{"compound": "TS1 structure on the aqueous-phase pathway for Ga–O scission of Ga(OH)2(H2O)-OGa(OH)2(H2O) (a molecular model of Ga2O3) by the HF2⁻ anion", "system": "3 further explicit waters, etchant at 1 mol/L, a path on which the metal first binds the new group; at this point: Ga-F forms", "method": "B3LYP-D4/C-PCM", "interatomic distance r(Ga-O) for the bond to the departing group [Å]": 1.925, "imaginary frequency magnitude [1/cm]": 75, "Ga-F distance (forming bond) [Å]": 2.522, "∠(incoming group···central atom–leaving group) [deg]": 71}
{"compound": "transition state in the aqueous cleavage of the Ga-O bond of Ga(OH)2(H2O)-OSn(OH)3 (a cluster model of an oxide of In, Ga, Zn or Sn, such as IGZO or ITO) by acid hydrolysis with H3O⁺", "system": "3 further explicit waters, etchant at 1 mol/L, hydrolysis; at this point: Ga-O breaks and H transfer", "method": "B3LYP-D4/C-PCM", "interatomic distance r(Ga-O) for the bond to the departing group [Å]": 2.594, "imaginary frequency magnitude [1/cm]": 94}